Calculated properties

SevenNet-0 (machine-learned potential) gives KAcPH (P4/nmm) a volume of 23.8 Å³/atom.